{"formula": "SnGe3Te4", "sg": "R3m", "case": "Tl substituting for Sn, 1 in 4", "xc": "r2SCAN meta-GGA", "a-axis length [angstrom]": 8.481, "c [angstrom]": 11.55, "mean distance between the dopant and its 6 nearest neighbours [angstrom]": 3.178, "relative change in mean atomic volume [%]": 0.842}
{"formula": "TaRh2 intermetallic", "case": "(001) thin film, thickness ≈ 12 Å", "xc": "GGA-PBEsol", "a-axis length [angstrom]": 3.943, "cell length b [angstrom]": 5.459, "mean NN distance [angstrom]": 2.569, "distance between the outermost atomic planes [angstrom]": 10.80}
{"formula": "TiVO4", "sg": "P21/m", "xc": "HSE06 hybrid DFT", "a-axis length [angstrom]": 5.848, "cell length b [angstrom]": 3.674, "c [angstrom]": 8.904, "ρ [g/cm^3]": 2.828, "mean NN distance [angstrom]": 1.762, "cell angle beta (conventional cell) [°]": 91.46}
{"formula": "Co7NiCu4 intermetallic", "sg": "P3m1", "xc": "GGA-PBEsol", "a-axis length [angstrom]": 2.466, "c [angstrom]": 24.34}
{"formula": "Ga7Te10 (gallium telluride)", "sg": "R32", "case": "vanadium replacing Te (site 4 of 5), 1 in every 20 substituted", "xc": "HSE06 hybrid DFT", "a-axis length [angstrom]": 14.37, "c [angstrom]": 17.59, "mean distance between the dopant and its 3 nearest neighbours [angstrom]": 2.747, "relative change in mean atomic volume [%]": -5.171}
{"formula": "Ti5Nb3C2N6", "sg": "Pm", "case": "Hf replacing Nb (HfNb) (next to 1 C and 5 N), 1 in every 6 substituted", "xc": "r2SCAN meta-GGA", "a-axis length [angstrom]": 5.319, "cell length b [angstrom]": 3.068, "c [angstrom]": 10.15, "mean distance between the dopant and its 6 nearest neighbours [angstrom]": 2.206, "relative change in mean atomic volume [%]": 0.653}
{"formula": "zinc silicate-V", "case": "Ga replacing Si (GaSi), 1 in every 4 substituted", "xc": "r2SCAN meta-GGA", "a-axis length [angstrom]": 5.741, "cell length b [angstrom]": 11.59, "c [angstrom]": 8.453, "mean distance between the dopant and its 4 nearest neighbours [angstrom]": 1.851, "relative change in mean atomic volume [%]": 1.651}
{"formula": "MgBeCd2Te4 (magnesium beryllium cadmium telluride)", "sg": "P1", "case": "P replacing Te (PTe) (site 1 of 4), 1 in every 16 substituted", "xc": "r2SCAN meta-GGA", "a-axis length [angstrom]": 4.360, "cell length b [angstrom]": 7.715, "c [angstrom]": 7.708, "average distance from the dopant site to its nearest neighbor [angstrom]": 2.124, "relative change in mean atomic volume [%]": -2.418}
{"formula": "Ba2BiSbO6", "sg": "C2/m", "case": "Hf substituting for Bi, 1 in 4", "xc": "r2SCAN meta-GGA", "a-axis length [angstrom]": 10.43, "cell length b [angstrom]": 6.023, "c [angstrom]": 6.056, "mean distance between the dopant and its 6 nearest neighbours [angstrom]": 2.113, "relative change in mean atomic volume [%]": -1.224}
{"formula": "Ca3RhIn3Ge2 (calcium rhodium indium germanide)", "sg": "P-62m", "xc": "r2SCAN meta-GGA", "a-axis length [angstrom]": 7.362, "c [angstrom]": 4.367, "ρ [g/cm^3]": 5.774, "mean NN distance [angstrom]": 2.902, "shortest interatomic distance [angstrom]": 2.823}
{"formula": "Sr2CaAu4Ga3 intermetallic", "sg": "P-4m2", "xc": "r2SCAN meta-GGA", "a-axis length [angstrom]": 4.545, "c [angstrom]": 11.24}
{"formula": "ZrTiGeSi3", "sg": "C2221", "xc": "r2SCAN meta-GGA", "a-axis length [angstrom]": 5.007, "cell length b [angstrom]": 8.558, "c [angstrom]": 8.831}
{"formula": "Zr3GeO8", "sg": "I-42m", "case": "Be substituting for Ge, 1 in 4", "xc": "r2SCAN meta-GGA", "a-axis length [angstrom]": 5.015, "c [angstrom]": 10.43, "mean distance between the dopant and its 4 nearest neighbours [angstrom]": 1.678, "relative change in mean atomic volume [%]": -0.607}
{"formula": "manganese aluminum germanide", "sg": "Pnma", "xc": "r2SCAN meta-GGA", "a-axis length [angstrom]": 6.182, "cell length b [angstrom]": 3.109, "c [angstrom]": 7.998, "ρ [g/cm^3]": 6.679, "mean NN distance [angstrom]": 2.518, "shortest interatomic distance [angstrom]": 2.515, "experiment": "MnAlGe (tetragonal, P4/nmm): density = 5.65 g/cm³"}
{"formula": "pyrite-type PtP2", "sg": "Pa-3", "xc": "r2SCAN meta-GGA", "a-axis length [angstrom]": 5.723, "experiment": "a = 5.696 Å (pyrite type)"}
{"formula": "CaMgAl4 intermetallic", "sg": "F-43m", "xc": "r2SCAN meta-GGA", "a-axis length [angstrom]": 7.819}
{"formula": "MgZn5S5Se", "sg": "P3m1", "case": "Te substituting for Se, 1 in 4", "xc": "r2SCAN meta-GGA", "a-axis length [angstrom]": 3.888, "c [angstrom]": 19.07, "mean distance between the dopant and its 4 nearest neighbours [angstrom]": 2.551, "relative change in mean atomic volume [%]": 1.093}
{"formula": "Sc7Si2Te2", "sg": "Imm2", "case": "Al replacing Si (AlSi), 1 in every 6 substituted", "xc": "r2SCAN meta-GGA", "a-axis length [angstrom]": 4.027, "cell length b [angstrom]": 13.80, "c [angstrom]": 8.847, "mean distance between the dopant and its 9 nearest neighbours [angstrom]": 2.936, "relative change in mean atomic volume [%]": 0.876}
{"formula": "Sr2N2I", "sg": "P-1", "xc": "r2SCAN meta-GGA", "a-axis length [angstrom]": 4.270, "cell length b [angstrom]": 7.004, "c [angstrom]": 8.191}
{"formula": "Ru2NiB2 (ruthenium nickel boride)", "sg": "P4/mbm", "xc": "r2SCAN meta-GGA", "a-axis length [angstrom]": 5.361, "c [angstrom]": 3.351}
{"formula": "W2IrCo intermetallic", "sg": "P4/mmm", "case": "Ni replacing Co (NiCo), 1 in every 8 substituted", "xc": "r2SCAN meta-GGA", "a-axis length [angstrom]": 3.807, "c [angstrom]": 3.850, "mean distance between the dopant and its 12 nearest neighbours [angstrom]": 2.709, "relative change in mean atomic volume [%]": 0.069}
{"formula": "SrCu2O2 (strontium copper oxide)", "sg": "I41/amd", "case": "Ag replacing Cu (AgCu), 1 in every 12 substituted", "xc": "r2SCAN meta-GGA", "a-axis length [angstrom]": 5.473, "c [angstrom]": 9.863, "mean distance between the dopant and its 2 nearest neighbours [angstrom]": 2.091, "relative change in mean atomic volume [%]": 1.189}
{"formula": "InGaAl2O6 (indium gallium aluminum oxide)", "sg": "R3m", "case": "Pb replacing In (PbIn), 1 in every 4 substituted", "xc": "r2SCAN meta-GGA", "a-axis length [angstrom]": 3.171, "c [angstrom]": 36.03, "mean distance between the dopant and its 6 nearest neighbours [angstrom]": 2.277, "relative change in mean atomic volume [%]": 1.584}
{"formula": "Zn4STe3", "sg": "Amm2", "case": "Se substituting for Te (site 1 of 2), 1 in 12", "xc": "r2SCAN meta-GGA", "a-axis length [angstrom]": 4.185, "cell length b [angstrom]": 8.365, "c [angstrom]": 11.81, "mean distance between the dopant and its 4 nearest neighbours [angstrom]": 2.488, "relative change in mean atomic volume [%]": -1.409}
{"formula": "Sr2FePbO6 (strontium iron lead oxide)", "sg": "P21/c", "xc": "r2SCAN meta-GGA", "remark": "not the ground state", "a-axis length [angstrom]": 5.682, "cell length b [angstrom]": 5.777, "c [angstrom]": 9.788}
{"formula": "Sc2Rh5AlB2 (scandium rhodium aluminum boride)", "sg": "P4/mbm", "case": "P replacing B (PB), 1 in every 8 substituted", "xc": "r2SCAN meta-GGA", "a-axis length [angstrom]": 9.277, "c [angstrom]": 3.091, "mean distance between the dopant and its 6 nearest neighbours [angstrom]": 2.282, "relative change in mean atomic volume [%]": 1.640}
{"formula": "barium orthogermanate", "sg": "I4/mmm", "xc": "r2SCAN meta-GGA", "a-axis length [angstrom]": 3.993, "c [angstrom]": 13.04}
{"formula": "BiNbO4", "sg": "P-1", "case": "Pt substituting for Bi (7-fold site), 25% Pt", "xc": "HSE06 hybrid DFT", "a-axis length [angstrom]": 5.598, "cell length b [angstrom]": 7.723, "c [angstrom]": 7.973, "relative change in mean atomic volume [%]": 1.887}
{"formula": "Mn3SnGe2 (manganese tin germanide)", "sg": "P6/mmm", "case": "Si replacing Ge (SiGe), 1 in every 12 substituted", "xc": "r2SCAN meta-GGA", "a-axis length [angstrom]": 5.274, "c [angstrom]": 4.007, "mean distance between the dopant and its 6 nearest neighbours [angstrom]": 2.486, "relative change in mean atomic volume [%]": -0.480}
{"formula": "Al2B2N3As", "sg": "Cm", "xc": "r2SCAN meta-GGA", "a-axis length [angstrom]": 15.29, "cell length b [angstrom]": 2.627, "c [angstrom]": 4.972, "ρ [g/cm^3]": 3.220, "mean NN distance [angstrom]": 1.646, "cell angle beta (conventional cell) [°]": 95.93}
{"formula": "SrAu4CuGa2 intermetallic", "sg": "R-3m", "case": "Li replacing Cu (LiCu), 1 in every 4 substituted", "xc": "r2SCAN meta-GGA", "a-axis length [angstrom]": 4.408, "c [angstrom]": 27.83, "mean distance between the dopant and its 8 nearest neighbours [angstrom]": 2.646, "relative change in mean atomic volume [%]": -0.239}
{"formula": "WCoNi intermetallic", "sg": "C2", "xc": "r2SCAN meta-GGA", "a-axis length [angstrom]": 4.422, "cell length b [angstrom]": 7.702, "c [angstrom]": 2.631, "ρ [g/cm^3]": 13.89, "mean NN distance [angstrom]": 2.533, "Ni–neighbour distance averaged over the 12 closest atoms [angstrom]": 2.571}